loss of the cyclic C(CHCH3)CHCHCHCHCH ligand from adsorbed Ru(cyclo-C(CHCH3)CHCHCHCHCH) to the Ru(10-11) surface, leaving Ru* | harmonic transition-state theory on optB88-vdW//rev-vdW-DF2 (remark: the same calculation in rev-vdW-DF2 missed its lab check on barriers; close to its periodic image, so may depend on the cell's size) | log10 of the forward rate constant in s⁻¹ (200 °C) 1.1 | log10 of the forward rate constant in s⁻¹ (300 °C) 3.1 | log10 of the forward rate constant in s⁻¹ (400 °C) 4.5 | log10 of the backward rate constant in s⁻¹ (300 °C, per site at unit coverages) 1.0
cyclo[CCCHCHCH]_ad → CHCHCHCC_ad on the (111) surface of Mo | harmonic transition-state theory on r2SCAN+rVV10//rev-vdW-DF2 (remark: the same calculation in rev-vdW-DF2 missed its lab check on barriers) | log10 of the forward rate constant in s⁻¹ (200 °C) 4.4 | log10 of the forward rate constant in s⁻¹ (300 °C) 5.9 | log10 of the forward rate constant in s⁻¹ (400 °C) 7.1 | log10 of the backward rate constant in s⁻¹ (300 °C) 2.8